According to transition-state theory on CCSD(T)//PBE0-D3(BJ), the gas-phase reaction SeH(NEtMe) → Se + HNEtMe (remark: not checked against measurements; the products need a change of spin) has a lg(k∞/s⁻¹) at T = 200 °C of -2.1, a lg(k∞/s⁻¹) at T = 300 °C of 0.6 and a lg(k∞/s⁻¹) at T = 400 °C of 2.5.
According to ωB97M-V/C-PCM//B3LYP-D4, HO2⁻-induced Si–O scission in SiF3-OSiH3 (a cluster mimicking SiO2) in aqueous medium via a pathway that preserves the reagent's O–O bond (3 further explicit waters, etchant at 1 mol/L, an alternative to the lowest path found, associative path) (remark: this method missed its lab check; rough, as a constrained structure stands in for a saddle) has a Δ‡G at 25 °C (greatest increase from the reactants or any preceding local minimum) of 74.3 kJ/mol.
According to ωB97M(2)//PBE0-D3(BJ), the gas-phase reaction AlMeCl2 + H2O → AlCl2(OH) + CH4 (remark: not checked against measurements; the reactants first form a complex; the barrier from the reactants' complex may be much higher) has a one-step barrier height in enthalpy at 298 K with respect to the free reactants of -5.0 kJ/mol.
At the r2SCAN+rVV10 level, anatase TiO2 with 1 Hf for Ti in 8 formula units ((001) film at +2% biaxial strain, space group P2, the ideal anatase cell's axes a ≤ b) (remark: not checked against measurements; the cell is polar, so this may be a frozen ferroelectric's response; includes local shifts around the defects) shows an ionic polarization P_ion (nominal charges) of 1.9 μC cm⁻².
According to HSE06, Heusler Ni2TiGa [Fm-3m] (r2SCAN structure) (remark: the lattice has imaginary phonons at 295 K in one or more functionals) has a ρ₀λ figure of merit in the constant-mean-free-path approximation of 10.6 ×10⁻¹⁶ Ω m².
According to CCSD(T)//ωB97X-D3(BJ), the ion-pair process e⁻ + Si2H5Cl → [SiH2Cl]⁻ + [SiH3]⁺ + e⁻ (gas phase) (parent molecule: chlorodisilane) (remark: not checked against measurements) has a 0 K thermochemical threshold energy of 9.49 eV.
According to r²SCAN, a Zn atom (bonded to 5 O; 1.99 Å from the defect) at an O vacancy (charge +2; the missing O was bonded to 1 In and 3 Zn; nearest metals Zn at 2.0 Å, Zn at 2.1 Å, In at 2.3 Å, Zn at 2.6 Å and In at 3.2 Å) in non-crystalline InGaZnO4 (remark: not checked against measurements; a learned potential made the glass; without the cell's charged background, about 0.2 eV higher per unit of positive charge; with the core hole its sign may differ) has an initial-state Zn 1s binding energy relative to the average for zinc in the defect-free film of 0.26 eV and an initial-state ΔBE(Zn 1s) vs. the same atom without the defect of 0.70 eV.
According to DD-PBE0 on r2SCAN geometries, amorphous Al3O3N with one added Cu atom (charge +2, Fermi level at mid-gap, mean over cells' lowest sites) (remark: not checked against measurements; a learned potential made the glass; charge or spin leaves the guest in some cells; the glass settled further in some cells) has a solution energy relative to an isolated Cu atom of -1.31 eV.
At the PBEsol level, the band of the O-H stretch of OH bonded to two Hf (one mode per cell) at the reacting site after the step Hf-O-H* + HfCl4 → Hf-O-HfCl3* + HCl (earlier: HfCl4 binds at O-H and loses Cl as HCl, then H2O replaces the grafted group's Cl with OH, releasing HCl (three times)) on hydroxylated α-cristobalite SiO2(101) (single silanols, 4.9 OH/nm²) (1.6 nm² cell) (remark: such values missed their lab check in r2SCAN+rVV10; the product may have lower forms) shows a harmonic vibrational frequency of 3687 cm-1.
According to PBE0-D3(BJ) on r2SCAN+rVV10 geometries, one H2O molecule in SiOₓ (amorphous, x = 1.75, cell formula Si40O70) (at one cell's bottleneck, in a ring of 7 Si and 6 O atoms, centred 2.37 Å from the nearest atom of the undisturbed glass, closest contact H to O 1.94 Å) (remark: not checked against measurements; the glass is a bond-switching model) has an E_TS − E_gas for permeation (TS: highest point of the easiest path through the glass, gas: free-gas reference state) of 0.07 eV and a percolation barrier for diffusion through the glass, measured from the deepest site of 0.59 eV.
At the PBEsol on r2SCAN geometries level, Sc replacing Zn at the I_2 fault, (0001) plane, in O1 Zn1 [P6_3mc] (charge +1) (remark: not checked against measurements) shows a dopant segregation energy at the site closest to the fault plane, taken from the side of the polar fault with the lower dopant energy, negative values meaning segregation is favored of 0.139 eV and a minimum segregation energy over sites near the planar fault, for the side of the polar fault on which the defect has the lower energy, negative if bound to the fault of 0.010 eV.
At the PBE0-D3(BJ)//ωB97X-D3(BJ) level, gaseous IrI(CO)3 (name: tricarbonyliodoiridium) (remark: not checked against measurements) shows a vertical ionisation energy (VIE) of 8.66 eV, an adiabatic ionisation potential (AIP) of 8.62 eV and an adiabatic electron affinity of 1.88 eV.